First-principles data

r²SCAN on r²SCAN+rVV10 geometries predicts that a free-standing (101) film of 5 cation layers cut from tetragonal (P42/nmc) Hf0.5Zr0.5O2 (indexed on a 3.6 × 3.6 × 5.2 Å cell, Hf and Zr in alternate planes, with 6 H2O taken up on each face per 45 Å² cell) (remark: the same calculation in r2SCAN+rVV10 missed its lab check; the bare film is only metastable) has a total-energy change on adsorption per H2O added to the pristine slab (negative if stabilizing) of -0.983 eV.

r²SCAN+rVV10 gives a free-standing (001) film of 6 cation layers cut from polar orthorhombic (Pca21) ZrO2 (polar axis c, with 1 H2O taken up on each face and 1 × (H⁺ taken off on the positive face and H⁺ added on the negative face) per 27 Å² cell) (remark: not checked against measurements; rough, as the bare film leaves this phase) a cumulative H2O adsorption energy per cell on the initially bare film (negative if energetically favoured) of -2.983 eV.

PBEsol on r²SCAN+rVV10 geometries gives a free-standing (112) film of 8 cation layers cut from tetragonal (P42/nmc) HfO2 (indexed on a 3.6 × 3.6 × 5.2 Å cell, with 3 NH3 taken up on each face per 36 Å² cell) (remark: not checked against measurements; the film left that phase as it relaxed, and what it became depends on the search; the bare film is only metastable) a total-energy change on adsorption per NH3 added to the pristine slab (negative if stabilizing) of -1.339 eV.